Calculated properties

zinc-blende aluminum phosphide [F-43m, cubic], Sb at the Al position (Sb(Al))
functional: HSE06
d_min(Sb–P), q = +2: 2.48 Å
off-center displacement of Sb (charge state +2): 0.04 Å
d_min(Sb–P), q = +1: 2.54 Å
off-center displacement of Sb (charge state +1): 0.09 Å
d_min(Sb–P), q = 0: 2.56 Å
off-center displacement of Sb (charge state 0): 0.49 Å

zinc-blende boron phosphide [F-43m, cubic], Sb at the B position (Sb(B))
functional: DD-RSH-CAM
d_min(Sb–P), q = 0: 2.36 Å
off-center displacement of Sb (charge state 0): 0.25 Å